Computed values

crystal, space group, system, method, remark, result
alpha-Al2O3, R-3c, "Pb on Al's site, in its lowest form at each charge", hybrid DFT (HSE06), the supercell may bias an open shell's anisotropy; not checked against measurements, "strain derivative of the formation energy in charge state 0 under tensile biaxial strain in the (001) plane -478 meV/%; slope of defect formation energy vs. axial tensile strain, uniaxial stress in the [100] direction, q = 0 -168 meV/%"
monoclinic Ga2O3, -, "Ca-on-Ga substitution complexed with a Cl-on-O substitution (Ca_{Ga}–Cl_{O}), most stable geometry for each charge state", hybrid DFT (HSE06), the supercell may bias an open shell's anisotropy; not checked against measurements, "linear strain dependence of the formation energy under in-plane biaxial tension on (001), defect charge +2, Fermi level pinned at the valence band edge -353 meV/%; strain coefficient of the formation energy for uniaxial stress along [100], tension positive, charge state q = +2, EF = VBM -71 meV/%"